Simulation summary

Mo–N bond cleavage in MoO2(OH)-NHMoO2OH (a cluster model of an oxidized molybdenum nitride surface) by HF2⁻ in aqueous solution, 3 additional explicit H₂O, etchant at 1 mol L⁻¹, path starting with binding of the new group at the metal center
functional: ωB97M-V/C-PCM//B3LYP-D4
remark: this method missed its lab check; another path, with a much lower barrier, may be taken instead; the metal has fewer neighbors than in many solids, so may react far more easily than its film; the metal may hold too few waters; ωB97M-V's barriers on metals are below measured ones; forms with a further bridge, which can be much lower, were left out
overall free-energy barrier ΔG‡ (25 °C, largest climb from the reactants or any earlier minimum): 25.2 kJ mol⁻¹
log10 of the Eyring rate constant per bond (s⁻¹) at 25 °C and 1 M etchant: 8.4

gaseous Ni(CO)3(py), name: tricarbonyl(pyridine)nickel
functional: r2SCAN-D4//ωB97X-D3(BJ)
remark: not checked against measurements
adiabatic electron affinity (AEA) with the anion as a loose complex of fragments: 0.86 eV
vertical detachment energy (VDE) of the anion as a loosely bound fragment complex: 1.78 eV

amorphous indium gallium zinc oxide with an atomic ratio of In:Ga:Zn = 2:1:3, Ga atom (bonded to 4 O; 3.73 Å from the defect) at an O vacancy (charge +2; the missing O was bonded to 2 In and 1 Zn; nearest metals In at 2.3 Å, In at 2.5 Å, Zn at 2.8 Å, Ga at 2.9 Å and Ga at 3.0 Å)
functional: LAK on r2SCAN geometries
remark: such values missed their lab check; a learned potential made the glass
⁷¹Ga QCC (C_Q): -13.6 MHz

a free-standing (111) film of 5 cation layers cut from cubic (Fm-3m) ZrO2, with 2 H2O taken up on each face per 45 Å² cell
functional: LDA on r2SCAN+rVV10 geometries
remark: not checked against measurements; the film left that phase as it relaxed, and what it became depends on the search
slab energy in excess of the bulk crystal and free H2O at 0 K, divided by the total area of both surfaces: 0.133 J/m2
E_form from bulk monoclinic P21/c and free molecular H2O at 0 K: 131.9 meV per cation

bare anatase TiO2(101), surface Ti atom (bonded to 5 O, and to N of the adsorbate; 0.6 Å below the adsorbate-free surface's top heavy atom) beside intact adsorbed SiMe3(NMe2), coverage 0.86 per nm²
functional: r2SCAN ΔSCF on r2SCAN+rVV10 geometries
remark: its lab check passed, but had no case like this; less sure for a transition metal in a compound
initial-state contribution to the substrate-referenced titanium 2p3/2 binding-energy shift: -0.07 eV

OH-terminated α-cristobalite SiO2(101) with 4.9 single Si-OH groups per nm², band of the Si-O stretch of OH bonded to Si (mixed with the motion of the slab's own bonds; bend of OH bonded to Si; the higher in wavenumber of 2 such; 5 modes per cell) at the reacting site before the step Sn-O-H* + HfCl4 → Sn-O-HfCl3* + HCl (earlier: SnCl4 binds at O-H and loses Cl as HCl, then H2O replaces the grafted group's Cl with OH, releasing HCl (three times)), supercell cross-section 1.6 nm²
functional: PBEsol
remark: such values missed their lab check in r2SCAN+rVV10
harmonic vibrational frequency (intensity-weighted average): 958 1/cm

Ge(001)-(2×1):H, reaction SnCl2(g) + H* → SnHCl2* (insertion in a surface bond) at a surface Sn atom next to Ge, periodic surface cell, 2.56 nm²
functional: r2SCAN+rVV10
remark: not checked against measurements
adsorption energy before reaction (negative if bound): -0.84 eV
E(product) − E(separated reactants): -0.87 eV

clean Rh(111) surface, band of the skeletal bend at CH bonded to two C and Rh (mixed with the antisymmetric Rh-C stretch of CH bonded to two C and Rh; Rh-C stretch of CH bonded to two C and Rh; the 3rd highest in wavenumber of 3 such; one mode per cell) at the reacting site after the step RuCp2 → Ru(C5H5)* + C5H5*, supercell cross-section 1.0 nm²
functional: PBEsol
remark: not checked against measurements; the product may have lower forms
IR band intensity per simulation cell (electric field along the surface normal): 0.0 km/mol

freestanding Hf0.5Zr0.5O2 membrane with (100) faces and 6 cation layers, derived from the polar oIII polymorph (Pca2_1), polar c axis, alternate Hf and Zr layers, 1 × 2 in-plane cell, bare surfaces, 2 Sc-for-Hf substitution and 1 O vacancy per 51 Å² cell, dopants in the outermost cation plane at the face that had the lower vacuum level before doping
functional: PBEsol on r2SCAN+rVV10 geometries
remark: the same calculation in r2SCAN+rVV10 missed its lab check; the doped film is only metastable with the dopants in the middle; includes a rearrangement of a face with the dopants in the middle
segregation energy from the film center, negative if favorable: -0.623 eV per Sc

single Ti adatom on 3% biaxially tensile-strained Mo(110)
functional: RPBE
remark: the same calculation in r2SCAN+rVV10 missed its lab check on metal adatoms
energy change on adsorbing an isolated atom on the surface (negative if bound): -4.678 eV

gas-phase abstraction MoCp2Cl2 + H → MoCp2Cl + HCl
functional: ωB97M-V on a saddle from the learned potential OrbMol-v2
remark: not checked against measurements; DFT didn't confirm this saddle
saddle-point electronic energy relative to the reactant asymptote on the doublet potential energy surface: 28.7 kJ mol⁻¹

α-Al2O3 (space group R-3c), Re on Al's site, net spin 1 μB at charge +3 and 2 μB at charge +2
functional: HISS
remark: the carrier changes its orbital on the way; such barriers missed their lab check, and real ones can be far lower
Marcus-theory energy barrier to hole capture, initial charge +2: 0.01 eV

gaseous InF3(PMe3), name: trifluoro(trimethylphosphine)indium
functional: binary-encounter-Bethe (BEB) theory on G0W0 levels//ωB97X-D3(BJ)
remark: not checked against measurements
total electron-impact ionization cross section Q_ion(100 eV): 19.4 Å²
total electron-impact ionization cross section Q_ion(200 eV): 16.5 Å²
total electron-impact ionization cross section Q_ion(500 eV): 10.3 Å²
total electron-impact ionization cross section Q_ion(1000 eV): 6.44 Å²

protolytic cleavage of a ligand from InCl3 by CH3C(O)OH yielding In(CH3C(O)O)Cl2 and HCl in the gas phase
functional: PW6B95-D3(BJ)//ωB97X-D3(BJ)
molar reaction enthalpy ΔrH at T = 298 K: -5.5 kJ mol⁻¹

V_O–Cl complex near the Al2O3/cation-terminated In0.5Ga0.5As(001) interface, 0.1 Å below interface 1 on the In0.5Ga0.5As side, top Al2O3/cation-terminated In0.5Ga0.5As(001) interface
functional: HSE06
remark: one site in one model; one charge is only metastable; includes a wider rearrangement of the stack; its depth differs with its charge; this method missed its lab check
thermodynamic charge-state transition energy (+1/0) from the valence band top of In0.5Ga0.5As: 1.20 eV
thermodynamic charge-state transition energy (+1/-1) from the valence band top of In0.5Ga0.5As: 0.65 eV

Cl-terminated m-HfO2(-111) (9.2 Cl nm⁻²), ligand transfer Cl* + SiI(CH3)3 → I* + SiCl(CH3)3, which hands I to a top Hf atom (originally bonded to 4 O and 3 Cl), 1.31 nm^2 surface supercell
functional: RPBE//r2SCAN+rVV10
remark: r2SCAN+rVV10 missed its lab check on barriers; a lower path may exist; includes a rearrangement after desorption; includes the strain of a crowded layer
overall barrier height with desorption, max(Ej − Ei) for state j after state i: 2.94 eV

initially bare amorphous InGaZnO4, then modified (O replaced by 2 F: 3.4 per nm²), recoil ejection of ZnF from the surface, kick along the outward normal to the group ZnF as a whole with ligands that it shared with its neighbours, which has 2 Zn-O, 2 Zn-F and 1 F-Ga bonds to the surface and whose Zn lies 1.20 Å below the highest atom, 1.16 nm² cell at 0 K, one trajectory after a recoil of 7.585 eV, the departing fragment being the kicked atoms with any ligands that hung on them, less any that have broken away
functional: r2SCAN molecular dynamics
remark: may be off, as the trajectory didn't conserve energy well; a learned potential made the glass
normal kinetic energy of the departing fragment at 150.21 fs: 0.69 eV
normal kinetic energy of the departing fragment at 192.12 fs: 0.56 eV

ZrSiO4 (space group I41/amd), La on Zr's site next to a vacancy of O, charge -2, spin 1/2, about Cs symmetry, nucleus: O with 1 Si at 1.72 Å and 2 Zr at 2.08 to 2.21 Å, 4.37 Å from the atom with the most spin, mean of 2 alike
functional: r2SCAN on HSE06 geometries
remark: the sign means little, as η is near 1
¹⁷O quadrupole coupling constant: 2.10 MHz

V_Al near the Si3N4/Al0.25Ga0.75N interface on the polar faces of Al0.25Ga0.75N, 1.4 Å into the Al0.25Ga0.75N from interface 2, the N face, (000-1), of Al0.25Ga0.75N against Si3N4, at a site bonded to 4 N, Fermi level at the VBM of Al0.25Ga0.75N, against fcc Al
functional: HISS
remark: one site in one model; includes a wider rearrangement of the stack; a broken-symmetry spin state; a hybrid's energy for a metal is a doubtful reference; not checked against measurements
defect formation energy E_f for q = 0: 8.71 eV

pristine MgO (100) facet, surface Mg atom (bonded to 5 O, and to F of the adsorbate; 0.1 Å above the adsorbate-free surface's top heavy atom; one of 4 alike) beside intact adsorbed MoF6, adsorbed at an areal density of 0.71/nm²
functional: r2SCAN+rVV10
remark: a bond of the surface opens
minimum Mg–O bond length: 2.01 Å
longest Mg–O bond length: 2.28 Å
Mg–F(ads) bond length: 2.04 Å

Ge on Si's site near the interface of pseudomorphic Si0.5Ge0.5 on Si(001), 7.5 Å deep on the Si side of interface 1, 4 Si bonds at the site
functional: r2SCAN
remark: one site in one model; shallow levels aren't counted
charge state stable throughout the band gap of Si0.5Ge0.5: 0.00 e

Al(CH3)3F* dissociation into Al(CH3)2F* and CH3* on the Al/Ru-terminated RuAl(110) surface
functional: RPBE//rev-vdW-DF2
remark: this method puts whole depositions too far uphill; a bond is so stretched that an adsorbate may be little more than its pieces
ΔEr (each adsorbed species calculated separately): -0.99 eV

BN (space group No. 216), S_N–V_N center, charge +1, spin 1/2, about Cs symmetry, nucleus: B with 4 N at 1.55 to 1.57 Å, 2.45 Å from the atom with the most spin, mean of 2 alike
functional: PBEsol on HSE06 geometries
remark: a lower, rearranged state exists
isotropic ¹¹B hyperfine coupling constant: 7.73 MHz
¹¹B anisotropic hyperfine constant b (A∥ = a + 2b): 0.97 MHz
¹¹B nuclear quadrupole coupling eQV_zz/h: 0.26 MHz
∫(ρ↑ − ρ↓) dV over the atom's Voronoi cell: 0.009 electrons

pristine GaN (10-10) facet, C atom (in CHO2; bonded to H and 2 O) of reacted HCOOH (split into CHO2 (on Ga) and H (on N)), adsorbed at an areal density of 1.01/nm²
functional: r2SCAN ΔSCF on r2SCAN+rVV10 geometries
remark: its lab check passed, but had no case like this; other products may be lower; less sure, as electrons probably drifted into a level that the hole pulls down
C 1s core-level binding energy (CLBE, from the surface's pre-adsorption vacuum level, aligned to one measured peak): 293.54 eV

a-GeSe, reaction Ge-Se + H2 → Ge-H + H-Se of one molecule with one Ge-Se bond, for a single 2.48 Å bond selected for its low transition-state energy, attacked Ge coordinated by 2 Se and 2 Ge, leaving Se by 2 Ge, Ge–Se–Ge angle 86°
functional: r2SCAN+rVV10
remark: a learned potential made the glass
zero-point energy correction to the pre-reaction complex energy (relative to the free gas and the empty glass): 0.09 eV
transition-state ΔZPE with respect to the free molecule and the bare glass: 0.08 eV

1st TS for Ge-Si cleavage with OH⁻(aq) as the etching species and the Ge(OH)F2-SiH3 cluster standing in for SiGe, 3 further explicit waters, etchant at 1 mol/L, associative path; at this point: Ge-O forms and H transfer
functional: B3LYP-D4/C-PCM
Ge(central)–Si(leaving) bond length: 2.384 Å
imaginary frequency magnitude: 79 1/cm
forming Ge–O bond distance: 2.402 Å
angle between the forming bond and the leaving-group bond: 79 °

BaTiO3 in the perovskite structure with 4 La and 4 Al substituting for Ba and Ti, respectively, per 8 f.u., single special quasi-random cell, stress-free bulk, Cc, pseudocubic a ≤ b ≤ c, single domain, 0 K, fixed strain
functional: LDA
remark: the same calculation in r2SCAN+rVV10 missed its lab check
large-signal εr (E ∥ c, ±1 MV/cm): 76.9
induced dipole moment per unit volume at 1 MV/cm along +c or −c, whichever is dielectrically stiffer: 6.68 μC cm⁻²
stored energy density U for a 1 MV/cm field in the less polarizable sense of the c axis: 3.24 J/cm³
induced dipole moment per unit volume at 1 MV/cm along +c or −c, whichever is dielectrically softer: 6.75 μC cm⁻²
dielectric energy storage density at 1 MV/cm along the more polarizable of the +c and −c directions: 3.25 J/cm³

amorphous In-Ga mixed oxide with a molar In-to-Ga ratio of 1:2, O atom (bonded to 1 In and 2 Ga; 3.72 Å from the defect) at interstitial H (charge +1; as a hydroxyl; nearest metals Ga at 2.3 Å, Ga at 2.4 Å, In at 2.8 Å, Ga at 3.0 Å and Ga at 3.0 Å)
functional: r2SCAN
remark: such values missed their lab check; a learned potential made the glass
¹⁷O C_Q: 4.76 MHz
quadrupolar asymmetry parameter ηQ: 0.71

reaction Ni(EtCp)2* → Ni(cyclo[C(CHCH3)CHCHCHCH])(EtCp)* + H* on Al/Ni-terminated NiAl(110) precovered with 4.9 C2H5 per nm², cell cross-section 1.64 nm^2
functional: harmonic transition-state theory on rev-vdW-DF2
remark: this method missed its lab check on clean surfaces' barriers; may be too fast, as any rise to the separated fragments isn't counted
log10 kf(200 °C) in s⁻¹: 5.5
log10 kf(300 °C) in s⁻¹: 6.8
log10 kf(400 °C) in s⁻¹: 7.7
log₁₀ of the reaction probability per gas-surface collision at 300 °C, without blocking by the layer: -5.4

Si dangling bond (backed by two C and one N) with Sb substituted for the Si, near the interface of nitrided SiO2 on 4H-SiC(11-20), 4H-SiC side, 0.7 Å from interface no. 1
functional: TASK
remark: one site in one model; one charge is only metastable; the same calculation in HSE06 missed its lab check
ε(0/-1) − E_VBM, 4H-SiC: 3.62 eV

wurtzite-type Al0.75Sc0.25N with magnesium substituted on 8.33% and zirconium on 8.33% of the cation sites, stress-free, single Al28Sc12Zr4Mg4N48 special quasirandom structure, collective polarization reversal through the hexagonal-BN-like intermediate
functional: r2SCAN+rVV10
remark: not checked against measurements
polarization reversal barrier: 54.5 meV per formula unit
energy of the switched state relative to the initial state, with the dopant sites unchanged: 5.0 meV per formula unit
Psp (half the switching charge along c): 103.9 μC cm⁻²

Si(100)-(2×1)-H with singly H-terminated dimer atoms, reaction Si-H* + Mn(iPr-amd)2 → Si-Mn(iPr-amd)* + HiPr-amd (ligand exchange on a hydrogen-ended surface; iPr-amd = N,N'-diisopropylacetamidinato), periodic surface cell, 1.18 nm²
functional: rev-vdW-DF2//r2SCAN+rVV10
remark: not checked against measurements
adsorption energy before reaction (negative if bound): -0.70 eV
reaction energy with both reactants and products at infinite separation: 0.46 eV
energy of reaction from isolated reactants to isolated products, at the best site identified: 0.26 eV
reaction energy from separated reactants to adsorbed products, before desorption: -1.02 eV
desorption energy of the gas-phase product: 1.48 eV